Relaxed structures from a DFT study of the reaction N-SiH(NMe2)2* + N → N-Si(NMe2)2* + NH (hydrogen abstraction by a radical; following N-H* + SiH(NMe2)3 → N-SiH(NMe2)2* + HNMe2; the grafted Si is bonded to one NH of the surface) on β-Si3N4(0001) with 6.0 NH2 and 6.0 NH per nm²

They can include metastable forms, forms that only their symmetry keeps from distorting, and reference structures, such as a clean host or a free molecule. Many lattices were held, and may come from another functional. Learned potentials proposed many of the starting structures, and made any amorphous part.

A slab (4 C, 57 H, 72 N and 46 Si atoms, net moment 3 μB), relaxed in r2SCAN+rVV10 with the first 60 atoms held:
179
Lattice="13.1581 0 0 -6.5791 11.3953 0 0 0 25" pbc="T T F"
H 10.907 0.976 6
H 6.859 1.361 6
H 1.971 1.461 6
H 4.328 4.775 6
H 0.28 5.159 6
H 8.55 5.26 6
H -2.251 8.573 6
H 6.859 8.958 6
H 1.971 9.058 6
H 4.546 1.866 6.36
H -0.657 2.727 6.36
H 9.268 3.005 6.359
H -2.033 5.664 6.36
H 5.922 6.525 6.36
H 2.69 6.803 6.359
H 4.546 9.463 6.36
H -0.657 10.323 6.36
H -3.89 10.602 6.359
N 8.772 0 7.197
Si 10.487 0.212 7.197
Si 7.731 1.378 7.197
Si 1.52 2.207 7.197
N -0.203 2.392 7.197
N 4.609 2.426 7.197
N 8.752 2.779 7.197
N 2.193 3.798 7.197
Si 3.908 4.011 7.197
Si 1.152 5.177 7.197
Si 8.099 6.006 7.197
N -1.97 6.225 7.197
N 6.376 6.19 7.197
N 2.173 6.577 7.197
N -4.386 7.597 7.197
Si -2.672 7.809 7.197
Si 7.731 8.975 7.197
Si 1.52 9.804 7.197
N -0.203 9.989 7.197
N 4.609 10.023 7.197
N -4.406 10.375 7.197
N 4.386 0 8.649
N 10.985 1.02 8.649
N 1.97 1.372 8.649
N 6.782 1.406 8.649
Si 5.059 1.591 8.649
Si -1.152 2.42 8.649
Si 9.251 3.586 8.649
N -2.193 3.798 8.649
N 4.406 4.818 8.649
N 0.203 5.205 8.649
N 8.549 5.171 8.649
Si -1.52 5.39 8.649
Si 5.427 6.218 8.649
Si 2.672 7.384 8.649
N 4.386 7.597 8.649
N -2.173 8.617 8.649
N 1.97 8.969 8.649
N 6.782 9.003 8.649
Si 5.059 9.188 8.649
Si -1.152 10.017 8.649
Si -3.908 11.183 8.649
Si 10.492 0.2 10.102
Si 7.738 1.389 10.102
Si 1.504 2.208 10.102
N -0.22 2.392 10.096
N 4.616 2.414 10.094
N 8.761 2.791 10.094
N 2.192 3.799 10.131
Si 3.913 3.998 10.101
Si 1.159 5.189 10.102
Si 8.086 6.007 10.102
N -1.962 6.211 10.095
N 6.361 6.189 10.094
N 2.183 6.589 10.094
N -4.387 7.598 10.131
Si -2.665 7.797 10.101
Si 7.738 8.988 10.1
Si 1.505 9.802 10.105
N -0.219 9.988 10.094
N 4.617 10.009 10.095
N -4.401 10.391 10.093
N 2.193 11.392 10.131
N 4.382 0.003 11.64
N 10.99 1.001 11.557
N 1.949 1.377 11.556
N 6.793 1.421 11.552
Si 5.076 1.587 11.554
Si -1.164 2.408 11.559
Si 9.246 3.601 11.557
N 4.412 4.799 11.556
N 0.217 5.222 11.557
N 8.534 5.176 11.555
Si -1.505 5.386 11.558
Si 5.42 6.203 11.556
Si 2.671 7.398 11.553
N 4.389 7.595 11.65
N -2.17 8.602 11.551
N 1.946 8.966 11.564
N 6.795 9.019 11.555
Si 5.076 9.183 11.555
Si -1.167 10.008 11.552
Si -3.914 11.201 11.553
N -2.193 3.799 11.65
N -0.16 2.418 12.942
N 4.567 2.449 12.939
N 8.747 2.726 12.938
N 6.426 6.218 12.937
N -2.011 6.257 12.938
N 2.198 6.509 12.941
N -0.168 10.022 12.932
N 4.554 10.048 12.935
N -4.403 10.325 12.936
Si 10.467 0.227 13.018
Si 7.717 1.363 13.017
Si 1.535 2.206 13.021
Si 3.9 4.017 13.017
Si 1.146 5.156 13.018
Si 8.122 6.009 13.017
Si -2.677 7.829 13.016
Si 7.729 8.962 13.013
Si 1.523 9.812 13.024
N 8.765 0.001 13.166
N 2.194 3.795 13.183
N -4.383 7.599 13.177
H 4.157 1.815 13.625
H 9.496 2.685 13.63
H -0.501 3.095 13.626
H -2.429 5.626 13.624
H 2.995 6.386 13.573
H 6.092 6.906 13.614
H 4.153 9.418 13.627
H -3.64 10.275 13.613
H -0.523 10.677 13.629
H 1.903 7.932 14.249
N 10.907 1.108 14.435
N 6.723 1.281 14.426
N 2.102 1.374 14.426
N 4.337 4.936 14.415
N 0.145 5.096 14.424
N 8.685 5.181 14.424
N -2.256 8.736 14.423
N 2 8.937 14.433
N 6.725 8.892 14.418
H 5.318 5.146 14.548
H 1.793 0.42 14.555
H 11.885 1.323 14.577
H 6.078 2.037 14.605
H 8.379 4.228 14.569
H -0.518 5.847 14.558
H -1.28 8.907 14.63
H 6.067 9.647 14.559
H 10.468 0.768 15.282
H 7.216 0.992 15.262
H 2.035 1.906 15.284
H 3.895 4.648 15.278
H 0.641 4.883 15.28
H 8.646 5.719 15.28
H -2.758 8.447 15.253
H 7.212 8.663 15.274
H 4.181 7.938 15.4
Si 1.777 9.371 16.072
H 1.952 10.851 16.187
N 8.926 2.51 16.403
C 4.181 8.002 16.488
H 0.502 7.023 16.735
H -1.195 7.531 16.68
H 4.987 8.689 16.794
N 0.228 9.098 16.772
H -1.647 10.08 16.81
H 4.437 7.006 16.878
N 2.887 8.422 16.984
H -0.238 11.122 17.041
C -0.21 7.761 17.112
C -0.648 10.135 17.268
H -0.289 7.625 18.203
C 2.833 8.428 18.432
H -0.777 10.065 18.36
H 3.006 7.419 18.83
H 1.854 8.768 18.778
H 3.597 9.09 18.871

A slab (4 C, 57 H, 72 N and 46 Si atoms, net moment 3 μB), relaxed in r2SCAN+rVV10 with the first 60 atoms held:
179
Lattice="13.1581 0 0 -6.5791 11.3953 0 0 0 25" pbc="T T F"
H 10.907 0.976 6
H 6.859 1.361 6
H 1.971 1.461 6
H 4.328 4.775 6
H 0.28 5.159 6
H 8.55 5.26 6
H -2.251 8.573 6
H 6.859 8.958 6
H 1.971 9.058 6
H 4.546 1.866 6.36
H -0.657 2.727 6.36
H 9.268 3.005 6.359
H -2.033 5.664 6.36
H 5.922 6.525 6.36
H 2.69 6.803 6.359
H 4.546 9.463 6.36
H -0.657 10.323 6.36
H -3.89 10.602 6.359
N 8.772 0 7.197
Si 10.487 0.212 7.197
Si 7.731 1.378 7.197
Si 1.52 2.207 7.197
N -0.203 2.392 7.197
N 4.609 2.426 7.197
N 8.752 2.779 7.197
N 2.193 3.798 7.197
Si 3.908 4.011 7.197
Si 1.152 5.177 7.197
Si 8.099 6.006 7.197
N -1.97 6.225 7.197
N 6.376 6.19 7.197
N 2.173 6.577 7.197
N -4.386 7.597 7.197
Si -2.672 7.809 7.197
Si 7.731 8.975 7.197
Si 1.52 9.804 7.197
N -0.203 9.989 7.197
N 4.609 10.023 7.197
N -4.406 10.375 7.197
N 4.386 0 8.649
N 10.985 1.02 8.649
N 1.97 1.372 8.649
N 6.782 1.406 8.649
Si 5.059 1.591 8.649
Si -1.152 2.42 8.649
Si 9.251 3.586 8.649
N -2.193 3.798 8.649
N 4.406 4.818 8.649
N 0.203 5.205 8.649
N 8.549 5.171 8.649
Si -1.52 5.39 8.649
Si 5.427 6.218 8.649
Si 2.672 7.384 8.649
N 4.386 7.597 8.649
N -2.173 8.617 8.649
N 1.97 8.969 8.649
N 6.782 9.003 8.649
Si 5.059 9.188 8.649
Si -1.152 10.017 8.649
Si -3.908 11.183 8.649
Si 10.492 0.2 10.102
Si 7.739 1.389 10.101
Si 1.504 2.208 10.102
N -0.22 2.392 10.096
N 4.616 2.414 10.093
N 8.761 2.791 10.094
N 2.192 3.799 10.133
Si 3.913 3.998 10.101
Si 1.159 5.189 10.102
Si 8.086 6.007 10.101
N -1.962 6.211 10.095
N 6.361 6.189 10.094
N 2.183 6.59 10.095
N -4.387 7.598 10.13
Si -2.665 7.797 10.101
Si 7.738 8.988 10.101
Si 1.505 9.802 10.105
N -0.219 9.989 10.093
N 4.616 10.009 10.095
N -4.402 10.391 10.093
N 2.193 11.393 10.13
N 4.381 0.003 11.638
N 10.991 1 11.557
N 1.947 1.377 11.557
N 6.794 1.423 11.552
Si 5.076 1.586 11.553
Si -1.163 2.407 11.559
Si 9.247 3.602 11.556
N -2.192 3.799 11.649
N 4.412 4.798 11.556
N 0.217 5.223 11.558
N 8.534 5.176 11.554
Si -1.504 5.387 11.558
Si 5.419 6.203 11.556
Si 2.67 7.399 11.554
N -2.17 8.602 11.551
N 1.944 8.967 11.565
N 6.795 9.02 11.555
Si 5.076 9.183 11.555
Si -1.169 10.009 11.551
Si -3.915 11.201 11.553
N 4.389 7.595 11.65
N -0.16 2.42 12.942
N 4.566 2.446 12.938
N 8.751 2.726 12.936
N 6.426 6.219 12.937
N -2.011 6.256 12.938
N 2.199 6.51 12.942
N -0.171 10.029 12.93
N 4.553 10.046 12.936
N -4.403 10.325 12.936
Si 10.468 0.226 13.018
Si 7.719 1.365 13.017
Si 1.535 2.206 13.022
Si 3.9 4.014 13.015
Si 1.146 5.157 13.02
Si 8.122 6.009 13.017
Si -2.677 7.828 13.016
Si 7.729 8.962 13.014
Si 1.519 9.815 13.023
N 8.765 0.001 13.166
N 2.195 3.795 13.182
N -4.383 7.599 13.178
H 4.156 1.812 13.624
H 9.501 2.684 13.628
H -0.502 3.094 13.628
H -2.427 5.625 13.626
H 2.994 6.388 13.576
H 6.092 6.906 13.614
H 4.15 9.416 13.627
H -3.64 10.277 13.613
H -0.524 10.685 13.627
H 1.883 7.933 14.251
N 10.91 1.106 14.436
N 6.729 1.289 14.429
N 2.101 1.374 14.427
N 4.338 4.928 14.415
N 0.148 5.1 14.427
N 8.683 5.179 14.423
N -2.251 8.735 14.422
N 1.983 8.938 14.433
N 6.725 8.89 14.419
H 5.318 5.142 14.548
H 1.79 0.421 14.558
H 11.889 1.319 14.575
H 6.08 2.045 14.6
H 8.375 4.226 14.562
H -0.513 5.855 14.56
H -1.272 8.908 14.617
H 6.063 9.642 14.56
H 10.475 0.765 15.284
H 7.237 1.027 15.264
H 2.033 1.908 15.283
H 3.899 4.628 15.275
H 0.648 4.895 15.283
H 8.636 5.713 15.281
H 4.137 7.892 15.35
H -2.743 8.444 15.257
H 7.212 8.66 15.275
Si 1.789 9.376 16.075
H 2.004 10.851 16.18
N 9.012 2.561 16.418
C 4.144 7.908 16.439
H -1.187 7.594 16.718
H -1.606 10.181 16.715
H 4.34 6.883 16.787
H 4.992 8.531 16.77
N 0.248 9.153 16.812
H 0.5 7.077 16.897
N 2.884 8.39 16.962
H -0.187 11.194 16.994
C -0.226 7.84 17.193
C -0.632 10.224 17.224
H -0.369 7.764 18.283
H -0.82 10.187 18.309
C 2.852 8.373 18.409
H 2.966 7.347 18.79
H 1.903 8.769 18.777
H 3.666 8.974 18.845

A slab (4 C, 57 H, 72 N and 46 Si atoms, net moment 3 μB), relaxed in r2SCAN+rVV10 with the first 60 atoms held:
179
Lattice="13.1581 0 0 -6.5791 11.3953 0 0 0 25" pbc="T T F"
H 10.907 0.976 6
H 6.859 1.361 6
H 1.971 1.461 6
H 4.328 4.775 6
H 0.28 5.159 6
H 8.55 5.26 6
H -2.251 8.573 6
H 6.859 8.958 6
H 1.971 9.058 6
H 4.546 1.866 6.36
H -0.657 2.727 6.36
H 9.268 3.005 6.359
H -2.033 5.664 6.36
H 5.922 6.525 6.36
H 2.69 6.803 6.359
H 4.546 9.463 6.36
H -0.657 10.323 6.36
H -3.89 10.602 6.359
N 8.772 0 7.197
Si 10.487 0.212 7.197
Si 7.731 1.378 7.197
Si 1.52 2.207 7.197
N -0.203 2.392 7.197
N 4.609 2.426 7.197
N 8.752 2.779 7.197
N 2.193 3.798 7.197
Si 3.908 4.011 7.197
Si 1.152 5.177 7.197
Si 8.099 6.006 7.197
N -1.97 6.225 7.197
N 6.376 6.19 7.197
N 2.173 6.577 7.197
N -4.386 7.597 7.197
Si -2.672 7.809 7.197
Si 7.731 8.975 7.197
Si 1.52 9.804 7.197
N -0.203 9.989 7.197
N 4.609 10.023 7.197
N -4.406 10.375 7.197
N 4.386 0 8.649
N 10.985 1.02 8.649
N 1.97 1.372 8.649
N 6.782 1.406 8.649
Si 5.059 1.591 8.649
Si -1.152 2.42 8.649
Si 9.251 3.586 8.649
N -2.193 3.798 8.649
N 4.406 4.818 8.649
N 0.203 5.205 8.649
N 8.549 5.171 8.649
Si -1.52 5.39 8.649
Si 5.427 6.218 8.649
Si 2.672 7.384 8.649
N 4.386 7.597 8.649
N -2.173 8.617 8.649
N 1.97 8.969 8.649
N 6.782 9.003 8.649
Si 5.059 9.188 8.649
Si -1.152 10.017 8.649
Si -3.908 11.183 8.649
Si 10.493 0.2 10.103
Si 7.739 1.389 10.102
Si 1.504 2.208 10.102
N -0.22 2.391 10.095
N 4.616 2.414 10.093
N 8.761 2.791 10.094
N 2.192 3.799 10.133
Si 3.913 3.998 10.101
Si 1.159 5.189 10.102
Si 8.087 6.007 10.102
N -1.961 6.212 10.095
N 6.361 6.189 10.094
N 2.183 6.59 10.095
N -4.386 7.598 10.131
Si -2.665 7.797 10.102
Si 7.738 8.987 10.101
Si 1.505 9.802 10.105
N -0.219 9.988 10.094
N 4.616 10.009 10.095
N -4.401 10.39 10.093
N 2.193 11.393 10.134
N 4.381 0.002 11.639
N 10.991 1 11.558
N 1.948 1.376 11.556
N 6.793 1.422 11.553
Si 5.074 1.585 11.552
Si -1.164 2.407 11.557
Si 9.248 3.601 11.556
N -2.191 3.799 11.646
N 4.413 4.799 11.556
N 0.218 5.224 11.558
N 8.534 5.175 11.555
Si -1.504 5.386 11.557
Si 5.421 6.204 11.556
Si 2.672 7.4 11.554
N -2.169 8.601 11.553
N 1.946 8.968 11.564
N 6.795 9.019 11.556
Si 5.076 9.184 11.556
Si -1.168 10.008 11.553
Si -3.915 11.2 11.554
N 4.39 7.596 11.651
N -0.158 2.423 12.938
N 4.559 2.445 12.935
N 8.755 2.724 12.935
N 6.426 6.217 12.937
N -2.011 6.254 12.938
N 2.2 6.51 12.942
N -0.167 10.029 12.933
N 4.555 10.049 12.936
N -4.402 10.323 12.936
Si 10.471 0.23 13.024
Si 7.719 1.367 13.018
Si 1.535 2.207 13.02
Si 3.899 4.016 13.014
Si 1.145 5.157 13.019
Si 8.122 6.005 13.02
Si -2.677 7.826 13.018
Si 7.729 8.96 13.015
Si 1.522 9.814 13.024
N 8.766 0.002 13.182
N 2.195 3.796 13.183
N -4.383 7.597 13.179
H 4.142 1.811 13.618
H 9.509 2.68 13.622
H -0.501 3.098 13.623
H -2.43 5.622 13.622
H 2.997 6.385 13.574
H 6.092 6.903 13.616
H 4.158 9.418 13.63
H -3.64 10.275 13.614
H -0.523 10.678 13.636
H 1.878 7.915 14.236
N 10.916 1.129 14.423
N 6.716 1.313 14.424
N 2.1 1.374 14.424
N 4.34 4.928 14.416
N 0.147 5.101 14.426
N 8.687 5.177 14.424
N -2.253 8.727 14.428
N 1.994 8.921 14.424
N 6.724 8.892 14.42
H 6.057 2.073 14.533
H 5.323 5.135 14.544
H 1.791 0.42 14.553
H 11.892 1.345 14.568
H 8.39 4.223 14.574
H -0.52 5.849 14.56
H -1.276 8.894 14.639
H 6.072 9.652 14.562
H 10.455 0.86 15.283
H 7.246 1.172 15.277
H 2.034 1.905 15.283
H 3.912 4.609 15.275
H 0.639 4.883 15.283
H 8.66 5.714 15.281
H -2.755 8.434 15.256
H 7.216 8.664 15.275
H 4.162 7.939 15.419
Si 1.761 9.375 16.06
C 4.148 7.969 16.509
H 8.692 0.328 16.738
H -1.2 7.528 16.795
H 4.978 8.608 16.849
N 0.201 9.11 16.759
H -1.708 10.012 16.822
H -0.349 11.134 16.811
H 0.501 7.038 16.884
H 4.344 6.952 16.876
N 2.869 8.442 16.999
N 8.775 1.342 17.069
C -0.216 7.796 17.208
C -0.686 10.169 17.195
H -0.293 7.742 18.306
H -0.737 10.233 18.295
C 2.804 8.46 18.447
H 1.856 8.885 18.782
H 2.887 7.441 18.851
H 3.62 9.055 18.883

A slab (4 C, 57 H, 72 N and 46 Si atoms, net moment 3 μB), relaxed in r2SCAN+rVV10 with the first 60 atoms held:
179
Lattice="13.1581 0 0 -6.5791 11.3953 0 0 0 25" pbc="T T F"
H 10.907 0.976 6
H 6.859 1.361 6
H 1.971 1.461 6
H 4.328 4.775 6
H 0.28 5.159 6
H 8.55 5.26 6
H -2.251 8.573 6
H 6.859 8.958 6
H 1.971 9.058 6
H 4.546 1.866 6.36
H -0.657 2.727 6.36
H 9.268 3.005 6.359
H -2.033 5.664 6.36
H 5.922 6.525 6.36
H 2.69 6.803 6.359
H 4.546 9.463 6.36
H -0.657 10.323 6.36
H -3.89 10.602 6.359
N 8.772 0 7.197
Si 10.487 0.212 7.197
Si 7.731 1.378 7.197
Si 1.52 2.207 7.197
N -0.203 2.392 7.197
N 4.609 2.426 7.197
N 8.752 2.779 7.197
N 2.193 3.798 7.197
Si 3.908 4.011 7.197
Si 1.152 5.177 7.197
Si 8.099 6.006 7.197
N -1.97 6.225 7.197
N 6.376 6.19 7.197
N 2.173 6.577 7.197
N -4.386 7.597 7.197
Si -2.672 7.809 7.197
Si 7.731 8.975 7.197
Si 1.52 9.804 7.197
N -0.203 9.989 7.197
N 4.609 10.023 7.197
N -4.406 10.375 7.197
N 4.386 0 8.649
N 10.985 1.02 8.649
N 1.97 1.372 8.649
N 6.782 1.406 8.649
Si 5.059 1.591 8.649
Si -1.152 2.42 8.649
Si 9.251 3.586 8.649
N -2.193 3.798 8.649
N 4.406 4.818 8.649
N 0.203 5.205 8.649
N 8.549 5.171 8.649
Si -1.52 5.39 8.649
Si 5.427 6.218 8.649
Si 2.672 7.384 8.649
N 4.386 7.597 8.649
N -2.173 8.617 8.649
N 1.97 8.969 8.649
N 6.782 9.003 8.649
Si 5.059 9.188 8.649
Si -1.152 10.017 8.649
Si -3.908 11.183 8.649
Si 10.493 0.2 10.103
Si 7.738 1.39 10.102
Si 1.504 2.208 10.102
N -0.22 2.391 10.095
N 4.616 2.414 10.093
N 8.761 2.791 10.094
N 2.192 3.799 10.133
Si 3.913 3.998 10.101
Si 1.159 5.189 10.102
Si 8.086 6.007 10.102
N -1.961 6.212 10.095
N 6.361 6.189 10.094
N 2.183 6.59 10.095
N -4.386 7.597 10.131
Si -2.665 7.797 10.101
Si 7.738 8.987 10.101
Si 1.505 9.802 10.104
N -0.219 9.989 10.094
N 4.616 10.009 10.095
N -4.401 10.39 10.093
N 2.193 11.393 10.135
N 4.381 0.001 11.639
N 10.991 1 11.558
N 1.948 1.376 11.556
N 6.793 1.422 11.553
Si 5.074 1.585 11.552
Si -1.164 2.407 11.557
Si 9.248 3.601 11.555
N -2.191 3.799 11.646
N 4.413 4.799 11.556
N 0.218 5.224 11.558
N 8.534 5.175 11.555
Si -1.504 5.386 11.556
Si 5.42 6.204 11.556
Si 2.672 7.4 11.553
N -2.169 8.601 11.553
N 1.946 8.969 11.563
N 6.795 9.019 11.556
Si 5.076 9.185 11.556
Si -1.168 10.008 11.554
Si -3.915 11.2 11.554
N 4.39 7.596 11.651
N -0.158 2.423 12.938
N 4.558 2.445 12.935
N 8.757 2.724 12.934
N 6.426 6.217 12.938
N -2.011 6.254 12.937
N 2.201 6.509 12.941
N -0.167 10.029 12.932
N 4.555 10.049 12.936
N -4.403 10.323 12.936
Si 10.471 0.23 13.024
Si 7.719 1.368 13.017
Si 1.535 2.207 13.02
Si 3.899 4.016 13.015
Si 1.146 5.157 13.019
Si 8.122 6.005 13.02
Si -2.677 7.825 13.017
Si 7.729 8.959 13.015
Si 1.523 9.815 13.023
N 8.767 0.003 13.181
N 2.194 3.796 13.183
N -4.384 7.597 13.178
H 4.14 1.811 13.618
H 9.511 2.68 13.621
H -0.501 3.097 13.623
H -2.43 5.622 13.622
H 2.997 6.385 13.573
H 6.092 6.902 13.617
H 4.156 9.419 13.63
H -3.64 10.274 13.614
H -0.523 10.676 13.637
H 1.88 7.914 14.229
N 10.916 1.128 14.424
N 6.718 1.319 14.425
N 2.1 1.374 14.425
N 4.34 4.928 14.416
N 0.147 5.102 14.426
N 8.687 5.177 14.424
N -2.254 8.727 14.426
N 1.998 8.919 14.419
N 6.724 8.891 14.42
H 6.056 2.079 14.525
H 5.322 5.134 14.545
H 1.791 0.42 14.553
H 11.892 1.345 14.57
H 8.39 4.222 14.575
H -0.519 5.851 14.559
H -1.276 8.888 14.64
H 6.071 9.651 14.562
H 10.453 0.86 15.282
H 7.253 1.198 15.278
H 2.033 1.905 15.283
H 3.911 4.609 15.276
H 0.64 4.887 15.283
H 8.66 5.713 15.281
H -2.759 8.434 15.252
H 7.215 8.664 15.275
H 4.158 7.939 15.425
Si 1.752 9.365 16.056
C 4.138 7.966 16.514
H 8.682 0.329 16.744
N 0.182 9.106 16.735
H -0.369 11.129 16.718
H -1.223 7.528 16.781
H -1.727 10.008 16.76
H 4.34 6.949 16.879
H 0.475 7.037 16.917
H 4.96 8.61 16.862
N 2.851 8.425 16.997
N 8.762 1.344 17.068
C -0.708 10.178 17.133
C -0.247 7.804 17.208
H -0.765 10.277 18.229
H -0.348 7.777 18.305
C 2.775 8.436 18.446
H 2.857 7.415 18.845
H 1.823 8.857 18.775
H 3.587 9.031 18.891

A slab (4 C, 56 H, 71 N and 46 Si atoms, net moment 1 μB), relaxed in r2SCAN+rVV10 with the first 60 atoms held:
177
Lattice="13.1581 0 0 -6.5791 11.3953 0 0 0 25" pbc="T T F"
H 10.907 0.976 6
H 6.859 1.361 6
H 1.971 1.461 6
H 4.328 4.775 6
H 0.28 5.159 6
H 8.55 5.26 6
H -2.251 8.573 6
H 6.859 8.958 6
H 1.971 9.058 6
H 4.546 1.866 6.36
H -0.657 2.727 6.36
H 9.269 3.005 6.359
H -2.033 5.664 6.36
H 5.922 6.525 6.36
H 2.689 6.803 6.359
H 4.546 9.463 6.36
H -0.657 10.323 6.36
H -3.89 10.602 6.359
N 8.772 0 7.197
Si 10.487 0.212 7.197
Si 7.731 1.379 7.197
Si 1.52 2.207 7.197
N -0.203 2.392 7.197
N 4.609 2.426 7.197
N 8.752 2.779 7.197
N 2.193 3.798 7.197
Si 3.908 4.011 7.197
Si 1.152 5.177 7.197
Si 8.099 6.006 7.197
N -1.97 6.225 7.197
N 6.376 6.191 7.197
N 2.173 6.577 7.197
N -4.386 7.597 7.197
Si -2.672 7.809 7.197
Si 7.731 8.975 7.197
Si 1.52 9.804 7.197
N -0.203 9.989 7.197
N 4.609 10.023 7.197
N -4.406 10.375 7.197
N 4.386 0 8.649
N 10.985 1.02 8.649
N 1.97 1.372 8.649
N 6.783 1.406 8.649
Si 5.059 1.591 8.649
Si -1.152 2.42 8.649
Si 9.251 3.586 8.649
N -2.193 3.799 8.649
N 4.406 4.818 8.649
N 0.203 5.205 8.649
N 8.549 5.171 8.649
Si -1.52 5.389 8.649
Si 5.427 6.218 8.649
Si 2.672 7.384 8.649
N 4.386 7.597 8.649
N -2.173 8.617 8.649
N 1.97 8.969 8.649
N 6.782 9.003 8.649
Si 5.059 9.188 8.649
Si -1.152 10.017 8.649
Si -3.908 11.183 8.649
Si 10.492 0.201 10.1
Si 7.739 1.389 10.101
Si 1.506 2.209 10.101
N -0.218 2.394 10.093
N 4.617 2.413 10.095
N 8.76 2.792 10.094
N 2.192 3.8 10.131
Si 3.913 3.998 10.101
Si 1.158 5.19 10.102
Si 8.085 6.006 10.102
N -1.962 6.212 10.094
N 6.36 6.19 10.095
N 2.182 6.592 10.097
N -4.386 7.596 10.13
Si -2.665 7.796 10.1
Si 7.739 8.987 10.1
Si 1.506 9.803 10.104
N -0.219 9.986 10.094
N 4.616 10.01 10.094
N -4.4 10.39 10.094
N 2.193 11.393 10.128
N 10.991 1.006 11.55
N 4.385 0.001 11.646
N 1.954 1.378 11.555
N 6.797 1.418 11.553
Si 5.079 1.587 11.556
Si -1.163 2.411 11.554
Si 9.243 3.599 11.558
N 10.963 3.799 11.647
N 4.409 4.802 11.554
N 0.216 5.224 11.557
N 8.529 5.173 11.555
Si -1.506 5.386 11.556
Si 5.416 6.205 11.556
Si 2.667 7.4 11.559
N -2.172 8.6 11.553
N 1.949 8.97 11.563
N 6.794 9.015 11.553
Si 5.076 9.185 11.553
Si -1.166 10.005 11.553
Si -3.912 11.2 11.555
N 4.386 7.597 11.654
N -0.153 2.428 12.932
N 4.573 2.455 12.938
N 8.743 2.728 12.941
N 6.419 6.213 12.939
N -2.022 6.252 12.936
N 2.181 6.526 12.95
N -0.162 10.015 12.936
N 4.566 10.059 12.93
N -4.409 10.323 12.936
Si 10.477 0.239 13.016
Si 7.717 1.363 13.024
Si 1.54 2.211 13.017
Si 3.901 4.021 13.016
Si 1.144 5.162 13.02
Si 8.114 6.004 13.018
Si -2.69 7.824 13.012
Si 7.721 8.962 13.015
Si 1.531 9.812 13.023
N 8.773 0 13.165
N 2.196 3.801 13.181
N 8.764 7.596 13.179
H 4.179 1.823 13.634
H 9.497 2.674 13.629
H -0.495 3.102 13.618
H -2.443 5.618 13.617
H 2.963 6.429 13.601
H 6.085 6.9 13.617
H 4.198 9.428 13.638
H -3.651 10.274 13.619
H -0.498 10.707 13.609
N 10.914 1.149 14.417
N 6.736 1.25 14.428
N 2.1 1.377 14.424
N 4.335 4.933 14.421
N 0.139 5.092 14.423
N 8.681 5.177 14.424
N -2.252 8.738 14.409
N 6.717 8.891 14.423
H 11.899 1.354 14.525
H -0.529 5.841 14.549
H 1.844 7.997 14.473
H -1.273 8.972 14.508
N 1.995 9.004 14.483
H 1.781 0.426 14.552
H 8.386 4.221 14.566
H 5.317 5.129 14.566
H 6.073 9.654 14.586
H 6.095 1.988 14.677
H 7.161 0.785 15.223
H 10.538 0.721 15.26
H 2.023 1.91 15.281
H 3.882 4.634 15.275
H 0.635 4.893 15.283
H 8.644 5.713 15.281
H -2.649 8.411 15.28
H 7.209 8.643 15.272
H 4.293 7.671 15.509
Si 2.452 9.754 15.959
H -0.206 9.05 16.331
C 4.204 7.712 16.597
H -0.956 10.642 16.565
N 1.156 10.583 16.75
C -0.152 9.975 16.911
H 4.115 6.681 16.967
H 5.143 8.129 16.998
N 3.052 8.498 16.998
H 8.952 0.739 17.45
H 7.215 1.102 17.473
C 7.963 0.311 17.635
H -0.352 9.721 17.965
C 2.936 8.603 18.438
H 7.908 0.025 18.698
H 2.045 9.172 18.708
H 2.848 7.601 18.88
H 3.812 9.089 18.898
